Simulation summary

1. orthorhombic MgCu2SiS2Se2 (#42), (110) face, 8.3 Å film: BEEF-vdW EA 4.74 eV